r2SCAN gives Au on Si's site next to C on Si's site in diamond cubic Si (Fd-3m) (charge +1, Cs but nearly C3v symmetry) a mean distance from C to 3 Si neighbours (for the defect's C, 64-site cell, one k-point) of 1.959 Å and a net spin moment of 0 μB.